{"compound": "Ti2BN(01-18) surface", "space_group": "R-3m, rhombohedral", "method": "r2SCAN", "electron work function [eV]": 3.96}
{"compound": "Tl2TiO3", "space_group": "Pnma, orthorhombic", "method": "r2SCAN", "formation energy [eV/atom]": -2.09}